Compound; Symmetry; System; Functional; Remark; Result
quartz (silicon dioxide); P3_221, No. 154; pair made of a substitutional C impurity at the Si site and a substitutional B impurity at the Si site (C_Si–B_Si), charge-state-specific ground-state geometry; r²SCAN; "the pair may not be bound; not checked against measurements"; "lowest eigenvalue of the elastic dipole tensor in charge state -1, with the Fermi level at the VBM (positive for lattice expansion) -12.5 eV; median eigenvalue of Pij for q = -1 and EF = Ev (positive = lattice expansion) -11.8 eV; largest principal elastic dipole component, q = -1, Fermi level referenced to and set at the VBM (positive sign for lattice dilation) -6.4 eV"
zinc blende gallium(III) arsenide; -; pair made of an As monovacancy and a substitutional N impurity at the As site (V_As–N_As), charge-state-specific ground-state geometry; HSE; -; "lowest eigenvalue of the elastic dipole tensor in charge state +1, with the Fermi level at the VBM (positive for lattice expansion) -24.6 eV; median eigenvalue of Pij for q = +1 and EF = Ev (positive = lattice expansion) -14.7 eV; largest principal elastic dipole component, q = +1, Fermi level referenced to and set at the VBM (positive sign for lattice dilation) -9.5 eV"
wurtzite gallium(III) nitride; P6_3mc, No. 186; substitutional Cu impurity at the Ga site (Cu_Ga), charge-state-specific ground-state geometry; r²SCAN; not checked against measurements; "lowest eigenvalue of the elastic dipole tensor in charge state +1, with the Fermi level at the VBM (positive for lattice expansion) -1.2 eV; median eigenvalue of Pij for q = +1 and EF = Ev (positive = lattice expansion) 1.2 eV; largest principal elastic dipole component, q = +1, Fermi level referenced to and set at the VBM (positive sign for lattice dilation) 1.2 eV"
2H-aluminum nitride; -; substitutional Os impurity at the Al site (Os_Al), charge-state-specific ground-state geometry; r²SCAN; not checked against measurements; "lowest eigenvalue of the elastic dipole tensor in charge state +1, with the Fermi level at the VBM (positive for lattice expansion) 4.4 eV; median eigenvalue of Pij for q = +1 and EF = Ev (positive = lattice expansion) 4.4 eV; largest principal elastic dipole component, q = +1, Fermi level referenced to and set at the VBM (positive sign for lattice dilation) 6.7 eV"